DFT results

At the r2SCAN level, a metal with a share of the trapped electrons at an O vacancy holding one H (charge -1; with two electrons trapped on metals) in In-Ga-Zn oxide (amorphous, 1:3:6 metal atomic ratio) (remark: such values missed their lab check; a learned potential made the glass; some sites may ionize in a larger cell; some sites aren't minima in HSE06; some sites include a lasting rearrangement of the glass; most sites are probably less stable than at charge +1) shows a size of the quadrupole coupling C_Q of ⁷¹Ga (mean over 23 sites where that is Ga) of 19.7 MHz, a size of the quadrupole coupling C_Q of ⁷¹Ga (lowest of 23 sites where that is Ga) of 7.5 MHz, a size of the quadrupole coupling C_Q of ⁷¹Ga (highest of 23 sites where that is Ga) of 30.1 MHz and a scatter (1σ) of the size of the quadrupole coupling C_Q of ⁷¹Ga (over 23 sites where that is Ga) of 5.8 MHz.
According to LAK on r2SCAN geometries, a metal with a share of the trapped electrons at an O vacancy holding one H (charge -1; with two electrons trapped on metals) in amorphous GaZnO_x (Ga/Zn = 2/1) (remark: such values missed their lab check; a learned potential made the glass; some sites may ionize in a larger cell; some sites include a lasting rearrangement of the glass) has a size of the quadrupole coupling C_Q of ⁷¹Ga (highest of 40 sites where that is Ga) of 43.3 MHz, a scatter (1σ) of the size of the quadrupole coupling C_Q of ⁷¹Ga (over 40 sites where that is Ga) of 6.6 MHz, a size of the quadrupole coupling C_Q of ⁷¹Ga (mean over the 3 sites where it's bonded to 2 O and 1 H) of 33.7 MHz, a size of the quadrupole coupling C_Q of ⁷¹Ga (mean over the 32 sites where it's bonded to 3 O) of 25.3 MHz and a size of the quadrupole coupling C_Q of ⁷¹Ga (mean over the 3 sites where it's bonded to 3 O and 1 H) of 23.1 MHz.
At the r2SCAN level, a metal with a share of the trapped electrons at an O vacancy holding one H (charge -1; with two electrons trapped on metals) in low-density amorphous structure of InGaZnO4 at 5.53 grams per cubic centimetre (remark: such values missed their lab check; a learned potential made the glass; some sites may ionize in a larger cell; some sites include a lasting rearrangement of the glass; most sites are probably less stable than at charge +1) shows a size of the quadrupole coupling C_Q of ⁷¹Ga (mean over 5 sites where that is Ga) of 23.0 MHz, a size of the quadrupole coupling C_Q of ⁷¹Ga (lowest of 5 sites where that is Ga) of 17.4 MHz, a size of the quadrupole coupling C_Q of ⁷¹Ga (highest of 5 sites where that is Ga) of 29.7 MHz and a scatter (1σ) of the size of the quadrupole coupling C_Q of ⁷¹Ga (over 5 sites where that is Ga) of 4.9 MHz.